Compound	Space group	Case	Method	Result
(110)-oriented B2 CoFe surface	Pm-3m, No. 221	film 6.0 angstroms in thickness	PBEsol	average nearest-neighbor distance 2.390 Å; extent of the slab's atomic coordinates along the surface normal 3.983 Å; shortest interatomic distance 2.350 Å
trigonal BaSi2	P-3m1	(11-20) surface, 10.1 Å film	PBEsol	average nearest-neighbor distance 2.716 Å; extent of the slab's atomic coordinates along the surface normal 8.727 Å; shortest interatomic distance 2.354 Å
gold oxide AuO2	I41/amd, No. 141	(001) slab, film 4.7 angstroms in thickness	PBEsol	average nearest-neighbor distance 2.112 Å; extent of the slab's atomic coordinates along the surface normal 3.385 Å; shortest interatomic distance 2.106 Å
Bi2Sb2Se3Te3	Cm, No. 8	sheet, thickness of 2 layers	PBE+D3(BJ)	average nearest-neighbor distance 2.918 Å; thickness t measured between outermost atomic centres 17.25 Å; mean interlayer distance 9.819 Å
Pd2SnGe	Pmn21	(100) surface, 7.1 Å film	LDA	average nearest-neighbor distance 2.495 Å; extent of the slab's atomic coordinates along the surface normal 5.377 Å; shortest interatomic distance 2.411 Å
(001)-oriented B11 AgZr surface	P4/nmm, No. 129	film 13.1 angstroms in thickness	PBEsol	average nearest-neighbor distance 2.862 Å; extent of the slab's atomic coordinates along the surface normal 10.99 Å; shortest interatomic distance 2.835 Å
(100)-oriented NNaO2 surface	Imm2, No. 44	film 7.1 angstroms in thickness	PBEsol	average nearest-neighbor distance 1.536 Å; extent of the slab's atomic coordinates along the surface normal 5.452 Å; shortest interatomic distance 1.258 Å
(11-20)-oriented rhombohedral LiNbO3 surface	R3c, No. 161	film 10.3 angstroms in thickness	PBEsol	average nearest-neighbor distance 1.878 Å; extent of the slab's atomic coordinates along the surface normal 9.627 Å; shortest interatomic distance 1.767 Å
ruthenium cobalt silicide RuCoSi2	P4/mmm, No. 123	(110) slab, film 6.1 angstroms in thickness	PBEsol	average nearest-neighbor distance 2.374 Å; extent of the slab's atomic coordinates along the surface normal 4.137 Å; shortest interatomic distance 2.270 Å
ThCr2Si2-type SrCo2P2	I4/mmm	(101) surface, 7.1 Å film	PBEsol	average nearest-neighbor distance 2.329 Å; extent of the slab's atomic coordinates along the surface normal 6.013 Å; shortest interatomic distance 2.107 Å
(100)-oriented alpha-CNb2 surface	Pnma, No. 62	film 10.9 angstroms in thickness	PBEsol	average nearest-neighbor distance 2.133 Å; extent of the slab's atomic coordinates along the surface normal 9.441 Å; shortest interatomic distance 2.077 Å
InAl3As4	Cm	(010) surface, 10.2 Å film	PBEsol	average nearest-neighbor distance 2.459 Å; extent of the slab's atomic coordinates along the surface normal 8.853 Å; shortest interatomic distance 2.405 Å